Calculations on BiMo2O7(O3) in P2_1/m, monoclinic with r²SCAN+rVV10 (remark: the magnetic order is undecided) yield a magnetic moment per atom of 0.08 μB per atom.
Calculations on Ir7As5Te2Se9 in P1 with r²SCAN+rVV10 yield a magnetic moment per atom of 0.00 μB per atom.